crystal, space group, functional, remark, energy relative to the composition-weighted average of Ba3CoC4 and Ba3FeC4 in their C2/m forms [meV per atom]
Ba6FeCoC8, P-1, WC, doubtful: it includes the strain energy of another functional's geometry, 0.338